formula & system & method & remark & Bader atomic charge q(N) in the electronic ground state [e] & Q$_{Bader}$ of N (final state, incl. core-hole charge) [e] \\
\hline
bare β-Si3N4(0001) & surface N atom (bonded to 2 Si, and to Ti of the adsorbate; 0.2 Å below the adsorbate-free surface's top heavy atom) beside intact adsorbed Ti(OiPr)4, coverage 0.67 per nm² & r²SCAN on r²SCAN+rVV10 geometries & the surface is metastable, as it has a lower form & -2.07 & -1.61 \\